Computed values

With DFT (r2SCAN), we obtain for SbB5As4O20 (I-4) a volume of 11.8 Å³ per atom.
Calculations on zinc orthotitanate (Imma) with hybrid DFT (HSE06) yield a calculated band gap of 3.27 eV. In experiments on Zn2TiO4 (cubic inverse spinel, Fd-3m), the optical gap is 3.56 eV (direct Tauc plot, phase assigned within multiphase powder, diffuse reflectance Tauc plot).
Calculations on Cs2CuMnSe2S2(010) (Fdd2) with DFT (r2SCAN) yield an ionization energy of 3.96 eV.
With r²SCAN+rVV10, we obtain for the barium copper nitride BaCuN (C2/c) a bulk modulus of 61 GPa.
Calculations on a (0001)-oriented surface of cesium lithium barium antimonide CsLi3Ba4Sb3 (P-6m2) with r²SCAN+rVV10 yield a surface energy of 0.18 J/m².
With RPBE, we obtain for a (100)-oriented surface of Fe13Ga3 intermetallic (Amm2) an adsorption energy of N by RPBE of -0.40 eV.
With r²SCAN+rVV10, we obtain for a (111)-oriented surface of barium strontium arsenide Ba2SrAs4 (Fdd2) a surface energy of 0.60 J/m².
With r²SCAN+rVV10, we obtain for lanthanum monoxide(10-10) (P-3m1) a work function of 2.71 eV.